compound & symmetry & method & result \\
\hline
orthorhombic MgZn3 & No. 59 & DFT-r2SCAN & NN Zn–Zn separation 2.58 Å; Mg–Zn nearest-neighbor distance 2.84 Å \\
tetragonal AlPtRh & No. 107 & DFT-r2SCAN & density of electronic states at εF 0.44 per eV per atom \\
Nb6WMo & Amm2 & DFT-r2SCAN & mean Bader basin volume V_Bader of Nb 16.4 Å³; mean Bader basin volume V_Bader of W 21.0 Å³; mean Bader basin volume V_Bader of Mo 19.1 Å³ \\
CdSeO3·H2O & Pnma & r²SCAN+rVV10 & ratio of bulk modulus to shear modulus 2.11; vl 3.35 km s⁻¹; shear sound velocity 1.80 km s⁻¹; average acoustic velocity 2.01 km s⁻¹; Debye temperature 263 K; amorphous limit of the lattice thermal conductivity 0.75 W/(m K) \\
BaGeO2(OH)2 & Cc & r²SCAN shifted to the HSE06 gap & n(589 nm) for E ⊥ bc 1.69; nb(589 nm) 1.70; index of refraction along c at a wavelength of 589 nm 1.71 \\
hexagonal Al3Hf3Rh2 & No. 189 & DFT-r2SCAN & electric field gradient Vzz at Hf 20.7 ×10²¹ V/m²; ηQ(Hf) 0.18; magnitude of e²qQ/h at the Hf site 1690 MHz; highest ν_NQR(Hf) 361 MHz; electric field gradient Vzz at Rh 13.0 ×10²¹ V/m²; ηQ(Rh) 0.00 \\
matlockite-type BrFPb & - & DFT-r2SCAN & elastic constant C11 78.0 GPa; elastic constant C12 39.2 GPa; elastic constant C13 32.4 GPa; elastic constant C33 32.9 GPa; elastic constant C44 19.8 GPa; elastic constant C66 29.2 GPa \\
tetragonal CuFeTi4 & No. 123 & DFT-r2SCAN & resistivity × MFP, worst axis 36.4 ×10⁻¹⁶ Ω m² \\
Ca3Ag2Al7 & R-3m & DFT-r2SCAN & K0 70 GPa \\
monoclinic NpO8PoV2 & No. 8 & r²SCAN+U & electric field gradient Vzz at Po -70.7 ×10²¹ V/m²; ηQ(Po) 0.31 \\
TlCuAsSe3 & P21/m & r²SCAN+rVV10 & thallium 6s density of states at the Fermi energy per eV per thallium atom 0.099; thallium 6p density of states at the Fermi energy per eV per thallium atom 0.062; copper 3d density of states at the Fermi energy per eV per copper atom 0.44; arsenic 4s density of states at the Fermi energy per eV per arsenic atom 0.17; arsenic 4p density of states at the Fermi energy per eV per arsenic atom 0.045; selenium 4p density of states at the Fermi energy per eV per selenium atom 0.51 \\
orthorhombic AuGa2Zn6 & No. 71 & DFT-r2SCAN & resistivity × MFP, worst axis 12.5 ×10⁻¹⁶ Ω m² \\
monoclinic CaO5TiV & No. 15 & DFT-HSE06 & largest magnitude of the magnetisation integrated over one V-centred atomic sphere 0.71 Bohr magnetons \\
fluorite-type CoF2 & - & r²SCAN+U shifted to the HSE06 gap & photon energy at which the direct absorption coefficient reaches 10 μm⁻¹ 6.89 eV; coefficient of direct absorption for 589 nm light 0.00 per μm; ideal solar conversion efficiency of a 0.5 micron thick PV cell without phonon-assisted absorption 0.0 % \\
trigonal AtBiO6Ra & No. 149 & DFT-r2SCAN & mean Bader basin volume V_Bader of Ra 31.2 Å³; mean Bader basin volume V_Bader of Bi 13.0 Å³; mean Bader basin volume V_Bader of At 15.3 Å³; mean Bader basin volume V_Bader of O 17.9 Å³ \\
tetragonal Ga4IrZn & No. 140 & DFT-r2SCAN & average volume per atom 16 Å3/atom \\